First-principles data

vanadium disulfide, sheet, +3% uniaxial strain in its plane, at right angles to a shortest lattice vector / DFT (PBEsol) / mean distance to the closest neighbouring atom 2.337 Å / vertical distance between the top and bottom atoms 2.946 Å / min. S–1NN distance 2.337 Å / d_max from S to its first coordination shell 2.359 Å / in-plane lateral strain -0.727 %
magnesium metagermanate (R32), +1.6% biaxial strain in the (11-20) plane, other dimensions held / r2SCAN meta-GGA / mean distance to the closest neighbouring atom 1.939 Å / min. Mg–1NN distance 1.989 Å / d_max from Mg to its first coordination shell 2.223 Å
Al₂GaBAs₄ (P4̄2m), +2.4% biaxial strain in the (001) plane, other dimensions held / DFT (PBEsol) / mean distance to the closest neighbouring atom 2.296 Å / min. B–1NN distance 2.186 Å / d_max from B to its first coordination shell 2.186 Å
vanadium ditelluride, sheet / DFT (PBEsol) / mean distance to the closest neighbouring atom 2.664 Å / vertical distance between the top and bottom atoms 3.489 Å / average distance from the V site to its 6 nearest neighbors 2.664 Å
Nb₄Se₃ (R3̄m), on the lattice of Bi4Se3 / rev-vdW-DF2 / mean distance to the closest neighbouring atom 2.652 Å / average distance from the Nb site to its 6 nearest neighbors 3.080 Å
AuCuSn2 (Pmma), +3% uniaxial strain along [010], other dimensions held / DFT (PBE) / mean distance to the closest neighbouring atom 2.744 Å / min. Au–1NN distance 2.723 Å / d_max from Au to its first coordination shell 2.979 Å
Nb2Ti2CN3 (Cmmm), -2.25% uniaxial strain along [001], other dimensions held / DFT (PBEsol) / mean distance to the closest neighbouring atom 2.121 Å / min. N–1NN distance 2.137 Å / d_max from N to its first coordination shell 2.229 Å
Ge3Si2C (Imm2), +3% uniaxial strain along [001], other dimensions held / DFT-LDA / mean distance to the closest neighbouring atom 2.088 Å / min. C–1NN distance 1.888 Å / d_max from C to its first coordination shell 1.888 Å
CuHfF₆ (P1̄), +1.5% shear strain between [100] and [010] / DFT (PBEsol) / mean distance to the closest neighbouring atom 1.982 Å / min. F–1NN distance 1.970 Å / d_max from F to its first coordination shell 2.032 Å
HfTaSe₂Te₂, sheet / DFT (PBE) / mean distance to the closest neighbouring atom 2.699 Å / vertical distance between the top and bottom atoms 3.443 Å / cell parameter a 3.724 Å / unit-cell parameter b 6.456 Å / average distance from the Ta site to its 6 nearest neighbors 2.728 Å
AgPd₂AuIn₂ (P3m1), +1.6% biaxial strain in the (11-20) plane, other dimensions held / DFT (PBEsol) / mean distance to the closest neighbouring atom 2.784 Å / min. Ag–1NN distance 2.768 Å / d_max from Ag to its first coordination shell 3.435 Å
Mg₃HgSTe₃ (Pmm2), +1% uniaxial strain along [100], other dimensions held / DFT (PBEsol) / mean distance to the closest neighbouring atom 2.635 Å / min. S–1NN distance 2.450 Å / d_max from S to its first coordination shell 2.649 Å
BeGeS₃ (R3m), -2.4% biaxial strain in the (0001) plane, other dimensions held / PBE+D3(BJ) / mean distance to the closest neighbouring atom 2.205 Å / min. S–1NN distance 1.929 Å / d_max from S to its first coordination shell 2.390 Å
Zr₂AlC MAX phase, -3% biaxial strain in the (0001) plane, other dimensions held / r2SCAN meta-GGA / mean distance to the closest neighbouring atom 2.445 Å / min. Zr–1NN distance 2.258 Å / d_max from Zr to its first coordination shell 2.258 Å
In₂Ga₂Se₃Te (P3m1), +3.38% shear strain between [11-20] and [1-100] / PBE+D3(BJ) / mean distance to the closest neighbouring atom 2.596 Å / min. Se–1NN distance 2.523 Å / d_max from Se to its first coordination shell 2.654 Å
titanium aluminide (P2/m), +3% shear strain between [001] and [010] / DFT (PBEsol) / mean distance to the closest neighbouring atom 2.690 Å / min. Ti–1NN distance 2.724 Å / d_max from Ti to its first coordination shell 3.276 Å
TaNbN₂ (P6̄2m), +4.5% shear strain between [1-100] and [0001] / DFT (PBE) / mean distance to the closest neighbouring atom 2.194 Å / min. N–1NN distance 2.194 Å / d_max from N to its first coordination shell 2.284 Å
YSc₃In₃N₇ (I4mm), +1.8% shear strain between [110] and [001] / DFT (PBE) / mean distance to the closest neighbouring atom 2.275 Å / min. In–1NN distance 2.313 Å / d_max from In to its first coordination shell 2.365 Å
Ti2CN (R-3m), +6.75% shear strain between [0001] and [11-20] / r2SCAN meta-GGA / mean distance to the closest neighbouring atom 2.076 Å / min. C–1NN distance 2.092 Å / d_max from C to its first coordination shell 2.170 Å
4H-Ge (P63/mmc), +2.4% biaxial strain in the (0001) plane, other dimensions held / DFT (PBE) / mean distance to the closest neighbouring atom 2.523 Å / min. Ge–1NN distance 2.509 Å / d_max from Ge to its first coordination shell 2.542 Å
CoNiGe₄ (R3̄m), on the lattice of CoNiSi4 / DFT-LDA / mean distance to the closest neighbouring atom 2.286 Å / average distance from the Ge site to the atoms in its nearest-neighbour shell 2.445 Å
Sc₃NbN₄ (Pm3̄m), on the lattice of HfSc3N4 / DFT (PBEsol) / mean distance to the closest neighbouring atom 2.234 Å / average distance from the Nb site to its 6 nearest neighbors 2.234 Å
tin(II) sulfide, sheet, +3.2% uniaxial strain along a shortest lattice vector, other dimensions held / DFT (PBEsol) / mean distance to the closest neighbouring atom 2.551 Å / vertical distance between the top and bottom atoms 2.765 Å / min. S–1NN distance 2.551 Å / d_max from S to its first coordination shell 2.789 Å
tetragonal CsAuI3 (I4/mmm), +2.4% biaxial strain in the (100) plane, other dimensions held / DFT (PBE) / mean distance to the closest neighbouring atom 2.988 Å / min. I–1NN distance 2.614 Å / d_max from I to its first coordination shell 2.697 Å
Ga₅AlAs₆ (R3), +3.6% biaxial strain in the (0001) plane, other dimensions held / DFT (PBE) / mean distance to the closest neighbouring atom 2.533 Å / min. Al–1NN distance 2.523 Å / d_max from Al to its first coordination shell 2.550 Å
SnGe₂SiO₈ (Pmmm), +2% uniaxial strain along [010], other dimensions held / DFT (PBE) / mean distance to the closest neighbouring atom 1.892 Å / min. Si–1NN distance 1.820 Å / d_max from Si to its first coordination shell 1.885 Å
TiV2NbO8 (Cmm2), +3.38% shear strain between [001] and [100] / DFT (PBEsol) / mean distance to the closest neighbouring atom 1.906 Å / min. V–1NN distance 1.838 Å / d_max from V to its first coordination shell 2.045 Å
ScTa (P3̄m1), on the lattice of TiTa / r2SCAN meta-GGA / mean distance to the closest neighbouring atom 2.905 Å / average distance from the Sc site to its 12 nearest neighbors 2.954 Å
In₃GaS₄ (Pm), on the lattice of In3GaSe4 / r2SCAN+D3(BJ) / mean distance to the closest neighbouring atom 2.489 Å / average distance from the S site to its 3 nearest neighbors 2.523 Å
InGaPAs (P4̄m2), -3.6% biaxial strain in the (110) plane, other dimensions held / DFT (PBE) / mean distance to the closest neighbouring atom 2.442 Å / min. Ga–1NN distance 2.385 Å / d_max from Ga to its first coordination shell 2.432 Å
HfZrTi₂O₈ (Cm), +3.38% shear strain between [010] and [100] / r2SCAN meta-GGA / mean distance to the closest neighbouring atom 1.910 Å / min. Hf–1NN distance 1.939 Å / d_max from Hf to its first coordination shell 2.242 Å
sodium lanthanum titanate (Amm2), on the lattice of NaLaHf2O6 / r2SCAN meta-GGA / mean distance to the closest neighbouring atom 2.011 Å / average distance from the Ti site to its 6 nearest neighbors 2.061 Å